First-principles data

Crystal	System	Method	Remark	Result
amorphous In-Ga-Zn oxide (In:Ga:Zn = 1:3:2)	In atom (bonded to 5 O; 2.77 Å from the defect) at interstitial H (charge -1; as a hydroxyl; nearest metals Zn at 2.4 Å, In at 2.7 Å, Ga at 2.7 Å, Zn at 2.7 Å and In at 2.8 Å)	DFT (r2SCAN)	not checked against measurements; a learned potential made the glass; metals trap two of the electrons, and in HSE06 such forms are almost never as stable as charge +1; includes a lasting rearrangement of the glass; without the cell's charged background, about 0.2 eV higher per unit of positive charge; with the core hole its sign may differ	initial-state indium 1s core-electron binding energy minus its mean value in the film without defects 0.34 eV; initial-state In 1s core-level binding energy shift relative to the same atom in the defect-free structure 0.10 eV
the reaction CH2CHNH2* → CH2CHNH* + H* on Al/Ni-terminated NiAl(110)	-	harmonic transition-state theory on rev-vdW-DF2	this method missed its lab check on barriers	decadic logarithm of the forward rate coefficient in s⁻¹ at 200 °C 5.9; decadic logarithm of the forward rate coefficient in s⁻¹ at 300 °C 7.1; decadic logarithm of the forward rate coefficient in s⁻¹ at 400 °C 8.0; common logarithm of the rate constant of the back reaction in s⁻¹ per site, at 300 °C and unit coverages 4.8; log10 of the fraction of gas-phase collisions with the surface that lead to reaction at 300 °C -3.7
2H-AlN	point defect Al<sub>N</sub>, charge +2, atom: Al with 4 N at 1.84 to 2.06 Å and 1 Al at 2.61 Å, 4.0 Å from the defect	r2SCAN ΔSCF	such values missed their lab check, which had only other elements	Al 2p core-electron binding energy shift (ΔCEBE) relative to the pristine lattice 1.49 eV; initial-state Al 2p binding-energy shift with respect to the pristine crystal 1.55 eV; core-hole screening component of the aluminum 2p XPS chemical shift vs. the defect-free crystal -0.06 eV
gaseous MnI(CO)	name: carbonyliodomanganese	CCSD(T)//ωB97X-D3(BJ)	not checked against measurements; spin-contaminated	vertical ionisation energy (VIE) 7.27 eV; adiabatic ionization potential 6.85 eV; adiabatic electron affinity EA_ad 1.40 eV
neutral Si–N hydrolysis of SiH(OH)<sub>2</sub>-NHSiH<sub>3</sub> (Si3N4 cluster model) in water	neat H₂O, 3 added explicit H₂O, associative route other than the lowest-lying one located	LC-ωPBE-D3(BJ)/SMD//B3LYP-D4	this method missed its lab check; ωB97M-V's Si-N barriers are far below those from measured etch rates	Gibbs free energy barrier at 25 °C (largest rise from the reactants or any preceding minimum) 85.4 kJ/mol
amorphous multicomponent oxide with In, Ga and Zn cations in a mole ratio of 1:4:1	O atom (bonded to 1 In and 2 Ga at 1.84 to 2.21 Å), undefected host, quenched structure no. 1	HSE06 on r2SCAN geometries	such values missed their lab check; a learned potential made the glass	nuclear quadrupole coupling constant C_Q of ¹⁷O 6.03 MHz
self-trapped holes (peroxide, charge state +2) in amorphous In-Zn-O (In:Zn = 2:1)	on atoms within a few Å of an O site at the top of the valence band, originally bonded to Zn at 1.89 Å, In at 2.05 Å, Zn at 2.10 Å, In at 2.19 Å	hybrid DFT (HSE06)	a learned potential made the glass; not checked against measurements, and a related check on crystals missed; one site in one model; includes a lasting rearrangement of the glass	transition level (2+/0) below E<sub>c</sub> 1.21 eV; transition level (2+/0) above E<sub>v</sub> 0.77 eV
β-ZrF<sub>4</sub>(100) carrying one extra ZrF<sub>4</sub> formula unit	reaction Zr(C2H5)2* + F* + C2H6(g) → Zr(C2H5)3* + HF(g) at the added Zr atom (originally bonded to 6 F), 1.54 nm² surface cell	RPBE//r2SCAN+rVV10	not checked against measurements	reaction energy of ligand uptake 2.38 eV
amorphous InGaZnO4 of low density (4.75 g/cm³)	O atom (bonded to 2 In and 1 Ga; 2.73 Å from the defect) at an O vacancy holding two H (charge 0; as two H on metals; the missing O was bonded to 1 In, 1 Ga and 1 Zn; nearest metals Ga at 2.0 Å, Zn at 2.2 Å, In at 2.2 Å, Ga at 3.0 Å and Zn at 3.7 Å)	HSE06 on r2SCAN geometries	such values missed their lab check; a learned potential made the glass; the sign means little, as η is near 1	nuclear quadrupole coupling constant C_Q of ¹⁷O -5.58 MHz
Ag grain boundary diffusion along the Σ9 (221)[1-10] symmetric tilt boundary in fcc Cu	-	DFT-PBEsol	the same calculation in r2SCAN missed its lab check	segregation energy, E<sub>seg</sub>, with respect to the most stable bulk site in Cu (negative for attraction) -0.22 eV
a-SiO<sub>2</sub> with CH<sub>3</sub> bonded to surface Si at 4.1 groups/nm²	surface C atom (bonded to 3 H, and to C of the adsorbate; 1.4 Å above the adsorbate-free surface's top heavy atom) beside reacted acetone (turned into C4H9O (with CH3 from the slab, on Si)), at a coverage of 0.69/nm²	r2SCAN ΔSCF on r2SCAN+rVV10 geometries	its lab check passed, but had no case like this; one small patch, and a learned potential made the glass; other products may be lower	C 1s binding energy (referenced to the vacuum level of the adsorbate-free surface, calibrated to one measured line) 289.99 eV
bare, unpassivated (-111) surface of the monoclinic polymorph of HfO<sub>2</sub>	surface Hf atom (bonded to 7 O, and to F of the adsorbate; 1.5 Å below the adsorbate-free surface's top heavy atom) beside reacted F2 (split into 2 × F (on Hf)), at a coverage of 0.76/nm²	r2SCAN on r2SCAN+rVV10 geometries	other products may be lower	initial-state Bader charge of Hf (no core hole) 2.62 e; Hf Bader charge (core-hole state, incl. hole charge) 2.77 e
Si–O bond cleavage in Si(OH)F<sub>2</sub>-OSiH<sub>3</sub> (a cluster model of SiO<sub>2</sub>) by H<sub>3</sub>PO<sub>4</sub> together with H<sub>3</sub>O⁺ in aqueous solution	with 3 extra water molecules treated explicitly, 1 mol L⁻¹ preassembled etchant, via an associative pathway	r2SCAN-D4/SMD//B3LYP-D4	this method missed its lab check	Gibbs free energy barrier at 25 °C (largest rise from the reactants or any preceding minimum) 53.4 kJ/mol; log10 k (Eyring, per bond, k in s⁻¹, 25 °C, 1 M preassociated etchant) 3.4
the gas-phase dissociative electron attachment e⁻ + PhSH → C6H5S (SMILES [S]c1ccccc1) + H⁻	parent molecule: benzenethiol	PBE0-D3(BJ)//ωB97X-D3(BJ)	not checked against measurements	thermochemical threshold E<sub>th</sub>(0 K) 2.68 eV
hydroxylated monoclinic ZrO2(-111), with 4.5 bridging OH per nm²	F atom (bonded to C; one of 6 alike) of intact adsorbed hexafluoroacetylacetone (enol), coverage 0.75 per nm²	PBEsol ΔSCF on r2SCAN+rVV10 geometries	not checked against measurements; at best metastable, as a reacted form is lower; a bond of the surface opens	ΔE<sub>B</sub>(F 1s) vs. Hhfac(g) (F bound to C, 1.34 Å from its heavy neighbor) -1.71 eV
the aqueous cleavage of the Si-N bond of Si(NH2)2(OH)-NHSiH3 (a cluster model of silicon nitride) by H2O2 (keeping its O-O bond)	3 further explicit waters, etchant at 1 mol/L, associative path	ωB97M-V/SMD//B3LYP-D4	this method missed its lab check	relative electronic energy of intermediate 3 (adduct, separated reactants as zero) -40.2 kJ/mol; E<sub>el</sub>(TS4, Si–N cleavage) − E<sub>el</sub>(separated reactants) -29.2 kJ/mol; product complex (PC) electronic energy relative to infinitely separated reactants -105.1 kJ/mol